With r²SCAN, we obtain for Ca3Ir2C in C2/c (remark: metallic, and in good metals electrons carry most of the heat) a Pugh's ratio B/G of 3.18, a longitudinal speed of sound of 4.01 km s⁻¹, a shear wave velocity of 1.89 km s⁻¹, a Debye sound velocity v_D of 2.13 km s⁻¹, a Debye temp. of 228 K and a minimum phonon thermal conductivity of 0.56 W/mK.
With r²SCAN, we obtain for Na4WO5 in P-1, #2 a Pugh's ratio B/G of 1.45, a longitudinal speed of sound of 5.19 km s⁻¹, a shear wave velocity of 3.11 km s⁻¹, a Debye sound velocity v_D of 3.44 km s⁻¹, a Debye temp. of 449 K and a minimum phonon thermal conductivity of 1.2 W/mK.
With r²SCAN, we obtain for Ca3ScPd4 in P4/mmm (remark: metallic, and in good metals electrons carry most of the heat) a Pugh's ratio B/G of 2.63, a longitudinal speed of sound of 4.20 km s⁻¹, a shear wave velocity of 2.11 km s⁻¹, a Debye sound velocity v_D of 2.36 km s⁻¹, a Debye temp. of 257 K and a minimum phonon thermal conductivity of 0.62 W/mK.
Calculations on Sc3ZrO in Cm, #8 with r²SCAN (remark: metallic, and in good metals electrons carry most of the heat) yield a Pugh's ratio B/G of 1.84, a longitudinal speed of sound of 6.08 km s⁻¹, a shear wave velocity of 3.41 km s⁻¹, a Debye sound velocity v_D of 3.80 km s⁻¹, a Debye temp. of 423 K and a minimum phonon thermal conductivity of 1.0 W/mK.
Calculations on K6Si2OS6 in P21/c, #14 with r2SCAN+rVV10 yield a Pugh's ratio B/G of 1.72, a longitudinal speed of sound of 4.62 km s⁻¹, a shear wave velocity of 2.64 km s⁻¹, a Debye sound velocity v_D of 2.94 km s⁻¹, a Debye temp. of 296 K and a minimum phonon thermal conductivity of 0.63 W/mK.
Calculations on LaPt2GeSi in P4/nmm, #129 with r²SCAN (remark: metallic, and in good metals electrons carry most of the heat) yield a Pugh's ratio B/G of 3.08, a longitudinal speed of sound of 4.33 km s⁻¹, a shear wave velocity of 2.06 km s⁻¹, a Debye sound velocity v_D of 2.32 km s⁻¹, a Debye temp. of 259 K and a minimum phonon thermal conductivity of 0.66 W/mK.
With r2SCAN+rVV10, we obtain for C8H8BF2LiN2O4 in P21/m, #11 a Pugh's ratio B/G of 2.28, a longitudinal speed of sound of 4.00 km s⁻¹, a shear wave velocity of 2.10 km s⁻¹, a Debye sound velocity v_D of 2.35 km s⁻¹, a Debye temp. of 325 K and a minimum phonon thermal conductivity of 0.98 W/mK.
Calculations on Ca2CoIr3Ge4 in P-4m2, #115 with r²SCAN (remark: metallic, and in good metals electrons carry most of the heat) yield a Pugh's ratio B/G of 3.33, a longitudinal speed of sound of 4.39 km s⁻¹, a shear wave velocity of 2.03 km s⁻¹, a Debye sound velocity v_D of 2.29 km s⁻¹, a Debye temp. of 262 K and a minimum phonon thermal conductivity of 0.70 W/mK.
Calculations on quadruple perovskite BiCu3Cr4O12 in Im-3, #204 with r2SCAN+U yield a Pugh's ratio B/G of 1.90, a longitudinal speed of sound of 7.49 km s⁻¹, a shear wave velocity of 4.16 km s⁻¹, a Debye sound velocity v_D of 4.64 km s⁻¹, a Debye temp. of 646 K and a minimum phonon thermal conductivity of 1.9 W/mK.
With r²SCAN, we obtain for La2FeGe2 in C2/m, #12 (remark: metallic, and in good metals electrons carry most of the heat) a Pugh's ratio B/G of 1.69, a longitudinal speed of sound of 4.21 km s⁻¹, a shear wave velocity of 2.42 km s⁻¹, a Debye sound velocity v_D of 2.69 km s⁻¹, a Debye temp. of 278 K and a minimum phonon thermal conductivity of 0.61 W/mK.
Calculations on Zr3CoSi3 in C2/m, #12 with r²SCAN (remark: metallic, and in good metals electrons carry most of the heat) yield a Pugh's ratio B/G of 1.52, a longitudinal speed of sound of 6.99 km s⁻¹, a shear wave velocity of 4.14 km s⁻¹, a Debye sound velocity v_D of 4.58 km s⁻¹, a Debye temp. of 536 K and a minimum phonon thermal conductivity of 1.3 W/mK.
With r²SCAN, we obtain for Z-phase CrNbN (remark: metallic, and in good metals electrons carry most of the heat) a Pugh's ratio B/G of 1.39, a longitudinal speed of sound of 7.56 km s⁻¹, a shear wave velocity of 4.58 km s⁻¹, a Debye sound velocity v_D of 5.06 km s⁻¹, a Debye temp. of 672 K and a minimum phonon thermal conductivity of 1.8 W/mK.